Calculated properties

## Br4Cl3Nb3Te in P3m1
r²SCAN+rVV10 results
elastic tensor component C11: 92.3 GPa
elastic tensor component C12: 25.2 GPa
elastic tensor component C13: 3.2 GPa
elastic tensor component C33: 26.2 GPa
elastic tensor component C44: 4.7 GPa
elastic tensor component C14: -0.1 GPa

## niobium vanadium oxide Nb3VO8 in Cm
r²SCAN+U results
elastic tensor component C11: 210 GPa
elastic tensor component C12: 113 GPa
elastic tensor component C13: 75.0 GPa
elastic tensor component C22: 344 GPa
elastic tensor component C23: 103 GPa
elastic tensor component C33: 272 GPa

## chromium iron phosphide CrFeP2 in Pmc21
r²SCAN results
elastic tensor component C44: 146 GPa
elastic tensor component C55: 151 GPa
elastic tensor component C66: 134 GPa

## Y2AgZn3Al4 intermetallic in P-4m2
r²SCAN results
elastic tensor component C11: 138 GPa
elastic tensor component C12: 45.5 GPa
elastic tensor component C13: 70.9 GPa
elastic tensor component C33: 129 GPa
elastic tensor component C44: 56.5 GPa
elastic tensor component C66: 52.4 GPa

## calcium silver germanide CaAg2Ge2 in I4/mmm
r²SCAN results
elastic tensor component C11: 121 GPa
elastic tensor component C12: 35.3 GPa
elastic tensor component C13: 57.6 GPa
elastic tensor component C33: 131 GPa
elastic tensor component C44: 34.5 GPa
elastic tensor component C66: 23.5 GPa

## ZnIn5Ga4 intermetallic in C2/m
r²SCAN results
remark: elastically unstable
elastic tensor component C11: 54.9 GPa
elastic tensor component C12: 47.4 GPa
elastic tensor component C13: 44.8 GPa
elastic tensor component C22: 52.6 GPa
elastic tensor component C23: 39.9 GPa
elastic tensor component C33: 52.0 GPa

## As2Sr4Te in Fd-3m
r²SCAN+rVV10 results
elastic tensor component C11: 33.8 GPa
elastic tensor component C12: 29.0 GPa
elastic tensor component C44: 11.2 GPa

## MgO8P2SrV in P-1
r²SCAN+U results
elastic tensor component C45: 1.2 GPa
elastic tensor component C46: -2.0 GPa
elastic tensor component C56: 7.7 GPa

## Ga5Al7 in C2/m
r²SCAN results
elastic tensor component C46: 0.0 GPa

## thallium iron sulfide TlFe2S3 in P21/m
r²SCAN results
elastic tensor component C44: 12.7 GPa
elastic tensor component C55: 5.0 GPa
elastic tensor component C66: 7.1 GPa
elastic tensor component C15: 6.7 GPa
elastic tensor component C25: 3.4 GPa
elastic tensor component C35: 2.2 GPa

## O12P4W in C2/c
r²SCAN+U results
elastic tensor component C44: 15.8 GPa
elastic tensor component C55: 12.8 GPa
elastic tensor component C66: 77.1 GPa
elastic tensor component C15: 13.7 GPa
elastic tensor component C25: 2.2 GPa
elastic tensor component C35: -7.6 GPa

## Y2Cu4Zn3Al intermetallic in P-4m2
r²SCAN results
elastic tensor component C11: 107 GPa
elastic tensor component C12: 91.6 GPa
elastic tensor component C13: 90.8 GPa
elastic tensor component C33: 128 GPa
elastic tensor component C44: 36.8 GPa
elastic tensor component C66: 41.8 GPa

## tungsten iron silicide WFe3Si2 in P4/mmm
r²SCAN results
elastic tensor component C11: 416 GPa
elastic tensor component C12: 76.9 GPa
elastic tensor component C13: 159 GPa
elastic tensor component C33: 424 GPa
elastic tensor component C44: 168 GPa
elastic tensor component C66: 130 GPa

## La7RuPt4 intermetallic in Cm
r²SCAN results
elastic tensor component C44: 6.7 GPa
elastic tensor component C55: 16.3 GPa
elastic tensor component C66: 24.5 GPa
elastic tensor component C15: 1.6 GPa
elastic tensor component C25: 3.1 GPa
elastic tensor component C35: 4.5 GPa

## C6H4AgNO2 in P21/c
r²SCAN+rVV10 results
elastic tensor component C46: 2.3 GPa

## CaMnTi8(PO4)12 in R-3
r²SCAN+U results
elastic tensor component C15: 0.3 GPa

## Sc2NiIn8 intermetallic in P4/mmm
r²SCAN results
elastic tensor component C11: 120 GPa
elastic tensor component C12: 41.8 GPa
elastic tensor component C13: 51.3 GPa
elastic tensor component C33: 115 GPa
elastic tensor component C44: 20.1 GPa
elastic tensor component C66: 30.2 GPa

## CoSeO3·H2O in P21/c
r²SCAN+U+rVV10 results
elastic tensor component C11: 113 GPa
elastic tensor component C12: 35.8 GPa
elastic tensor component C13: 10.6 GPa
elastic tensor component C22: 106 GPa
elastic tensor component C23: 15.8 GPa
elastic tensor component C33: 32.0 GPa

## Cu2AuZn2 intermetallic in C2/m
r²SCAN results
elastic tensor component C46: -5.8 GPa

## La4RuSn3 intermetallic in Pmm2
r²SCAN results
elastic tensor component C11: 84.0 GPa
elastic tensor component C12: 43.8 GPa
elastic tensor component C13: 38.0 GPa
elastic tensor component C22: 82.2 GPa
elastic tensor component C23: 35.9 GPa
elastic tensor component C33: 109 GPa

## LaSc3Zn2 intermetallic in P4/mmm
r²SCAN results
elastic tensor component C11: 101 GPa
elastic tensor component C12: 33.2 GPa
elastic tensor component C13: 40.3 GPa
elastic tensor component C33: 83.3 GPa
elastic tensor component C44: 51.1 GPa
elastic tensor component C66: 49.5 GPa

## CaYIr2Ga in Imm2
r²SCAN results
elastic tensor component C44: 26.7 GPa
elastic tensor component C55: 46.1 GPa
elastic tensor component C66: 54.0 GPa

## C10H12N8S2Zn in C2/c
r²SCAN+rVV10 results
elastic tensor component C44: 7.3 GPa
elastic tensor component C55: 6.8 GPa
elastic tensor component C66: 4.7 GPa
elastic tensor component C15: -2.2 GPa
elastic tensor component C25: -2.6 GPa
elastic tensor component C35: -1.5 GPa

## BiN3O9 in P21/c
r²SCAN+rVV10 results
elastic tensor component C46: -1.9 GPa